Within PET-OMat-S (machine-learned potential), Hf2Ni2AlSb (space group I-42d) is found to have a lowest ω_opt(Γ) (< 0 if imaginary) of 87.00 1/cm. Y₃RuAl₃Sn₂ (space group P6̄2m) was studied in DFT-PBEsol, where its lowest ω_opt(Γ) (< 0 if imaginary) equals 111.0 1/cm. PdAgSn₂ (space group P3̄m1) was studied in DFT-PBEsol, where its lowest ω_opt(Γ) (< 0 if imaginary) equals 92.10 1/cm. Zr3S2Se4 (space group C2/m) was studied in SevenNet-0+D3(BJ) (machine-learned potential), where its lowest ω_opt(Γ) (< 0 if imaginary) equals 49.66 1/cm. Within DFT (LDA), Ga3PAsSb (space group Cmc21) is found to have a lowest ω_opt(Γ) (< 0 if imaginary) of 43.83 1/cm. Ba₂AuP (space group R3m) was studied in SevenNet-0 (machine-learned potential), where its lowest ω_opt(Γ) (< 0 if imaginary) equals 46.60 1/cm. In2SeS (space group P63mc) was studied in PET-OMat-S+D3(BJ) (machine-learned potential), where its lowest ω_opt(Γ) (< 0 if imaginary) equals 13.22 1/cm. TiNb₂Ge₂ (space group P4/mbm) was studied in PET-MAD-S 1.6 (machine-learned potential), where its lowest ω_opt(Γ) (< 0 if imaginary) equals 120.2 1/cm. Within PET-OMat-S (machine-learned potential), TiTa₂Te₄ (space group C2/m) is found to have a lowest ω_opt(Γ) (< 0 if imaginary) of 66.68 1/cm. Ta₄FeZn (space group P4/mcc) was studied in DFT-PBEsol, where its lowest ω_opt(Γ) (< 0 if imaginary) equals 68.57 1/cm. Within DFT-PBEsol, NiCuTe (space group P4/nmm) is found to have a lowest ω_opt(Γ) (< 0 if imaginary) of 66.19 1/cm. CoPd₂ (space group Immm) was studied in DFT-r2SCAN, where its lowest ω_opt(Γ) (< 0 if imaginary) equals 124.3 1/cm.